DFT results

Q: What does r2SCAN give for V4W3Rh (Pmmm)?
A: The average Bader volume per V atom is 10.0 Å3, the average Bader volume per W atom is 18.4 Å3 and the average Bader volume per Rh atom is 18.4 Å3.